Computed values

Within r²SCAN, Pd on Si's site next to interstitial H in diamond cubic Si in Fd-3m (charge -1) (remark: such values missed their lab check; the ground state's spin is unsure; one k-point can split like atoms by about 0.3 eV; the frozen core may make Si's shifts 10 to 20% too large) is found to have an initial-state ΔE_B(Si 2p), defective minus perfect crystal, for a single atom 3.5 Å from the defect centre (lower signed value of 2 site types there) of -0.34 eV, a Si 2p BE(defective) − BE(pristine), initial state only, single atom, higher-valued of 2 kinds of site at 3.5 Å from the defect centre of -0.19 eV, an initial-state Si 2p core-level binding energy shift relative to the pristine crystal for an atom 3.6 Å from the defect center of -0.23 eV, an initial-state Si 2p core-level binding energy shift relative to the pristine crystal for an atom 3.8 Å from the defect center of -0.23 eV, an initial-state ΔE_B(Si 2p), defective minus perfect crystal, for a single atom 4.0 Å from the defect centre (lower signed value of 2 site types there) of -0.46 eV and a Si 2p BE(defective) − BE(pristine), initial state only, single atom, higher-valued of 2 kinds of site at 4.0 Å from the defect centre of -0.25 eV.